Simulation summary

According to rev-vdW-DF2, an ordered monolayer of the phosphonic acid C11H23O3P (R-PO(OH)2 → RPO3H* + ½ H2, R = undec-10-enyl) on bare (111)-oriented nickel surface (4.81 molecules per nm², 1 per cell) (remark: this kind of calculation missed its lab check) has a SAM thickness (uncoated surface's top atom to molecules' top atom, H atoms excluded) of 16.2 Å.
At the HSE06 level, N on O's site in HfSiO4 (I41/amd) (remark: a further charge may be stable; the carriers may be the host's own; a charge may not be stable; not checked against measurements) shows a highest stable charge state of 5 e.
At the r2SCAN level, a selenium–zinc divacancy (V_Se–V_Zn) in ZnSe (in its lowest form at each charge) (remark: one charge would lose its carrier to a band; not checked against measurements) shows a (+1/0) charge transition level above the VBM of -0.08 eV, a d(E_T − E_V)/dp, +1/0 level of -13 meV/GPa and a pressure coefficient of the depth of the (+1/0) charge transition level below the conduction band edge of 79 meV/GPa.
According to r2SCAN, Pt2Si (I4/mmm) (in shear on (011) along [11-1], other stresses relaxed) (remark: past the peak, where the crystal may have given way) has a strain energy at 5.7% shear strain of 10.9 meV atom⁻¹.
According to rev-vdW-DF2, the transition-state structure for O diffusing into the Ru(10-11) slab (the most weakly bound atom of an adsorbed layer of 10.6 O atoms/nm² (7 per cell), with the others left on the surface, between its most stable site on the surface and that up to 2.15 Å deep) has a maximum displacement of a substrate atom due to all O atoms in the supercell of 1.57 Å and a total host strain energy E_strain from all O atoms in the cell of 3.52 eV.
According to binary-encounter-Bethe (BEB) theory on G0W0 levels//ωB97X-D3(BJ), gaseous Bi(OH)3 (name: trihydroxobismuth) (remark: not checked against measurements) has a total electron-impact ionization cross section at 12 eV of 0.205 Å², a total electron-impact ionization cross section at 15 eV of 1.34 Å², a total electron-impact ionization cross section at 20 eV of 3.50 Å², a total electron-impact ionization cross section at 30 eV of 6.67 Å², a total electron-impact ionization cross section at 50 eV of 9.55 Å² and a total electron-impact ionization cross section at 70 eV of 10.4 Å².
According to HSE06, an O atom (bonded to 2 Si at 1.60 to 1.62 Å with an angle of 131°; 2.3 Å from the defect's centre; 3.8 Å into the amorphous SiO2 from the interface) at an O vacancy with added 2 F (charge 0; 5.3 Å into the amorphous SiO2 from the interface) in a stack of amorphous InGaZnO4 with an amorphous SiO2 overlayer (model #2) (remark: one small model of the interface) has a ground-state O partial charge from intrinsic atomic orbitals of -0.92 e.
At the LDA level, polar orthorhombic (Pca21) ZrO2 with Y on 3.12% of the cation sites and H on 1.56% of the anion sites (stress-free, one quasi-random Zr31YO63H cell) (remark: not checked against measurements) shows a mean electronic dielectric constant of 5.48.
At the r2SCAN level, a carbon–germanium defect pair (C_Si–Ge_Si) in beta-Si3N4 (No. 176) (net spin 1 μB at charge -1 and 0 μB at charge -2) (remark: such energies were too low in their lab check) shows a vertical photoluminescence energy for electron capture at charge -1 of 0.06 eV, a vertical electron photoionization energy of the defect in charge state -2 of 3.20 eV, a vertical optical emission energy, defect to valence band, charge -2 before capture of 1.79 eV and a vertical photoionisation energy for hole release from charge state -1 of 4.93 eV.
At the LAK on r2SCAN geometries level, an O atom (bonded to 3 Ga; 3.05 Å from the defect) at an O vacancy holding one H (charge +1; as H on metal; the missing O was bonded to 1 In and 2 Ga; nearest metals Ga at 1.7 Å, In at 2.1 Å, Ga at 2.3 Å, Ga at 3.2 Å and Ga at 3.4 Å) in amorphous indium gallium oxide with an atomic In:Ga ratio of 1:5 (remark: such values missed their lab check; a learned potential made the glass) shows a ¹⁷O quadrupole coupling C_Q (eQV_zz/h) of 5.04 MHz.
According to r2SCAN, substitutional beryllium on the zirconium site (Be_Zr) in monoclinic ZrO2 (net spin 0 μB at charge 0 and 1 μB at charge -1, in a metastable form at charge 0) (remark: it has rearranged away from the named sites; the same atoms are lower as another defect; one charge is never the lowest (negative U); such values missed their lab check) has an effective harmonic phonon energy of the q = 0 potential energy curve in the 0/-1 configuration coordinate diagram of 55 meV and an effective harmonic phonon energy of the q = -1 potential energy curve in the 0/-1 configuration coordinate diagram of 34 meV.
According to r2SCAN+rVV10, the etch step F2(g) → F (on a further Si) + F (on the site's neighbour Si), with none of the surface's bonds parted (the first reaction of F2 near the Si-Si back bond of (*Si)2(*SiH)SiH; doped with P; P in place of a subsurface Si, two bonds from the site) on silicon (100) surface in the 2×1 reconstruction with one hydrogen atom at each end of every dimer (1.18 nm² cell) (remark: for very heavy doping, and the dopant's effect is uncertain by about 0.1 eV) has a dipole change Δμ per cell along the outward surface normal (adsorbed-product state minus starting surface) of -0.29 e Å.
According to r2SCAN + transition-state theory with a kT/h prefactor, oxygen vacancy near the a-La2O3/a-HfO2 interface (5.4 Å into the amorphous HfO2 from interface 1, total charge +1, reaction: H in the O vacancy → the vacancy + H on a nearby anion) (remark: one path at one site in one model; a higher saddle may be missing; not checked against measurements) has a log10(k_forward [s⁻¹]), ZPE included, at 125 °C of -31.3, a log10(k_forward [s⁻¹]), ZPE included, at 400 °C of -13.0, a log10(k_rev/s⁻¹) with zero-point energy correction at 125 °C of 4.8 and a log10(k_rev/s⁻¹) with zero-point energy correction at 400 °C of 8.4.
According to r2SCAN with semicore states, an O atom (bonded to 3 Ga at 1.86 to 1.91 Å) in a-Ga2O3 (defect-free, quenched sample 7) (remark: such values missed their lab check; a learned potential made the glass) has a ¹⁷O quadrupole coupling C_Q (eQV_zz/h) of 7.50 MHz.
At the RPBE//r2SCAN+rVV10 level, the reaction C3H8(g) → CH(CH3)2* + H* (dissociative adsorption; CH(CH3)2 goes to the In adatom and H to the In rest atom) at an adatom and the nearest rest atom (bare In and bare In) on clean InN(0001)-2×2 with In adatoms (1.30 nm² cell) (remark: r2SCAN+rVV10 missed its lab check on barriers; its electronic state is in doubt; the path was followed in a higher electronic state) shows a transition-state energy relative to the separated reactants of 2.03 eV.
At the transition-state theory on r2SCAN+rVV10 level, the reaction Ga-O + H2O → Ga-OH + H-O of one molecule with one Ga-O bond in InGaZnO4 (amorphous) (at one 1.87 Å bond picked as typical, with the attacked Ga bonded to 5 O, and the leaving O to 1 Ga, 2 Zn and 1 In at angles of 103°, 106° and 131° to the bond) (remark: not checked against measurements; a learned potential made the glass; other bonds change too; the search is unsure in glasses with a metal; includes the molecule's move from another atom, where it may react more easily; rough, as the saddle's unstable mode wasn't resolved; the attacked bond doesn't fully break; no tunnelling or back reaction) shows a common logarithm of the rate constant in s⁻¹ at T = 400 °C, given a molecule neighboring the bond of 3.5 and a common logarithm of the rate constant in s⁻¹ at T = 900 °C, given a molecule neighboring the bond of 7.3.